Simulation summary

## BaSr$_{2}$Zn$_{4}$(100) slab (Immm), 11.0 Å slab
r²SCAN+SOC results
remark: doubtful: it includes the strain energy of another functional's geometry
surface energy: 0.60 J/m2

## Lu$_{2}$C$_{3}$N$_{6}$ (R-3c), Ca-on-Lu substitution, 1 out of 8
PBEsol results
net spin moment of the cell: 0.998 μB
largest spin moment on one atom: 0.038 μB

## Y$_{2}$Ni$_{2}$Se(11-20) slab (R-3m), 7.8 Å slab
HSE06 results
magnetic moment: 0.17 μB/atom

## SbGaS$_{2}$Te(010) slab (Cc), 18.6 Å slab
HISS results
calculated band gap: 1.73 eV

## TaW (P-1), neutral W vacancy (site 3 of 4), 32-atom cell
r2SCAN results
density of states within about 0.4 eV of the Fermi level: 0.740 states/eV per atom

## Mn$_{2}$Ni$_{9}$Sb (P4/mmm)
r2SCAN results
density of states within about 0.4 eV of the Fermi level: 0.587 states/eV per atom
spin polarisation near the Fermi level: -28.28 %
largest spin moment on one atom: 3.652 μB

## RuIrO$_{4}$(110) slab (I4$_{1}$md), 8.9 Å slab
r2SCAN results
density of states within about 0.2 eV of the Fermi level: 0.725 states/eV per atom

## Sr$_{3}$Mg$_{2}$Au$_{4}$Ga$_{2}$ (P-3m1), neutral Sr vacancy (12-fold site), supercell of 33 atoms
PBEsol results
density of states within about 0.4 eV of the Fermi level: 0.515 states/eV per atom

## V$_{8}$Sn (I4/mmm)
PET-OMAD-S (machine-learned potential) results
elastic constant C44: 41.47 GPa
Poisson's ratio (Hill average): 0.367
longitudinal speed of sound in a polycrystal: 5.612 km/s
transverse speed of sound in a polycrystal: 2.571 km/s
elastic Debye temperature: 358.9 K

## SrRhF$_{6}$ (R-3m), neutral F vacancy, supercell size: 24 atoms, reference: pure elements
LDA results
remark: doubtful: it includes the strain energy of another functional's geometry
formation energy: 3.46 eV

## Fe3Co4NiB4 (Cmm2), Ag substituting for Fe (next to 4 B, 8 Co, 1 Fe and 2 Ni), 1 in 9
r²SCAN+rVV10 results
density of states within about 0.4 eV of the Fermi level: 0.575 states/eV per atom
spin polarisation near the Fermi level: -56.24 %
net spin moment of the cell: 35.5 μB
largest spin moment on one atom: 2.655 μB

## LaIn, (110) film, about 14 Å thick
HSE06 results
work function: 3.18 eV